NbCl5 + CH3SH → Nb(CH3S)Cl4 + HCl (gas-phase protonolysis) / r2SCAN-D4//ωB97X-D3(BJ) (remark: the same calculation in ωB97M-V missed its lab check on activation energies; the saddle lies below the separated products) / enthalpy barrier at 298 K with respect to the free reactants on the singlet potential energy surface 1.3 kJ mol⁻¹
an O vacancy near the interface of amorphous SiO2 on β-Ga2O3(-201), 6.1 Å into the β-Ga2O3 from interface 2, at a site bonded to 4 Ga / TASK (remark: one site in one model; shallow levels aren't counted) / preferred charge state for Fermi level at VBM (β-Ga2O3) 2 e / thermodynamically stable charge state with Fermi level at the conduction band edge of β-Ga2O3 0.00 e
Zn(C2H5)2Cl_ads + WO2Cl_ads → WO2(C2H5)Cl_ads + Zn(C2H5)Cl_ads over W(110) / RPBE//rev-vdW-DF2 (remark: a bond is so stretched that an adsorbate may be little more than its pieces; the barrier may be far too high, as the path may not begin at the reactant's lowest pose; the path may not begin at the reactant's pose; only an estimate, as no saddle converged; a reactant or product has no intact minimum) / ETS − EIS, with the reactants adsorbed separately as the initial state 0.48 eV
TMS-functionalized α-cristobalite SiO2(101) with 2.4 O-TMS and 2.4 OH per nm², O atom (in a molecule with no bond to the surface; bonded to 2 H; accepting an H bond from O, donating 2 H bonds to O) of intact adsorbed H2O, adsorbed at an areal density of 0.61/nm² / r2SCAN on r2SCAN+rVV10 geometries (remark: one of several forms of this termination) / ground-state q_Bader(O) -1.42 e / Bader charge of O with the core hole (hole charge included) -0.94 e / Bader electron gain ΔN of the adsorbate in response to core ionization (overestimates the transferred charge) 0.16
3C-carborundum, Au_Si, 3C polytype, charge -1, spin 1, about C3v symmetry, nucleus: Si with 4 C at 1.85 to 1.90 Å, 3.09 Å from the atom with the most spin, mean of 6 alike / PBEsol on HSE06 geometries (remark: the ground state is unsure) / spin density integrated over the atom's Voronoi cell 0.021 electrons
hydroxylated m-HfO2(001) slab with 7.6 bridge-bonded OH per nm² of surface, N atom (in C4H12HfN2; bonded to 2 C and Hf, and to Hf of the surface) of the adsorbed product of the step O-H* + O-Hf(NMe2)3* → (O)2Hf(NMe2)2* + HNMe2 (earlier: Hf(NMe2)4 binds at O-H and loses NMe2 as HNMe2), adsorbed at an areal density of 0.95/nm² / r2SCAN ΔSCF on r2SCAN+rVV10 geometries (remark: not checked against measurements; the product may have lower forms) / N 1s binding energy shift relative to N bonded to 2 C and one Hf in gas-phase TDMAH 0.05 eV / initial-state (IS) shift of the N 1s core-electron binding energy from that of N attached to 2 C and Hf in gaseous Hf[N(CH₃)₂]₄ 0.98 eV / core-hole screening contribution to the N 1s core-level shift with respect to N bound to 2 C and Hf in gas-phase TDMAH -0.93 eV
the (100) surface of body-centred tetragonal (P42/mnm) AlN, with water at a chemical potential of -1.0 eV from a free molecule's energy at 0 K, lowest termination found / r2SCAN+rVV10 (remark: not checked against measurements) / H2O surface density 9.2 H2O per nm²
InSb (F-43m) at a substitutional Sn doping level of 4.5×10²⁰ cm⁻³ (Sb-site dopant fraction x = 3.12%), non-SOC calculation, ordered array of charge-neutral dopants, undoped r2SCAN+rVV10 cell parameters / r²SCAN (remark: not checked against measurements) / Fermi level penetration into the valence band (rigid bands of the pure host, same hole density) 0.200 eV / DOS(EF) of the pristine host under equivalent rigid-band hole doping 3.6e+21 per eV per cm³
Ni2Al3 (P-3m1), vacancy-mediated vanadium diffusion, Ni-site species + V_Ni pair, chemical-potential range cut off by elemental precipitation or spontaneous vacancies, stability against other compounds not imposed / RPBE on r2SCAN geometries (remark: the same calculation in r2SCAN missed its lab check; an upper bound; diffusion in real samples may be far faster) / Ea for diffusion, equilibrium cv, Ni-rich 3.48 eV / Ea for diffusion, equilibrium cv, Al-rich 1.99 eV
decomposition of adsorbed MoO2(CH3)I to adsorbed MoO2I and adsorbed CH3 on the Mo(111) surface / r2SCAN+rVV10//rev-vdW-DF2 (remark: this method puts whole depositions too far uphill; a pose with a barely broken bond is lower) / reaction energy at infinite separation of the adsorbed species -0.34 eV
vacuum-separated HfO2 (100) slab containing 6 cation planes and constructed from the non-centrosymmetric orthorhombic structure (space group Pca2_1), polar axis along c, 1×2 supercell, clean surfaces, 2 Sm substituting for Hf in the outermost cation layer, 1 O vacancy, both per 51 Å² supercell / r2SCAN+rVV10 (remark: not checked against measurements; the doped film is only metastable) / average effective coordination number of Sm 4.85 / mean Sm–ligand bond length 2.299 angstrom / average net Bader charge per Sm atom 2.13 e / closest Sm···Sm contact distance 4.43 angstrom / distance from the O vacancy to the nearest Sm atom 2.45 angstrom / mean change in the vectors of bonds distant from the dopant sites 0.02 angstrom
Si(OCH3)4 + HBr → SiBr(OCH3)3 + CH3OH (gas-phase protonolysis) / CCSD(T)//ωB97X-D3(BJ) / ΔrH(298 K) 18.6 kJ mol⁻¹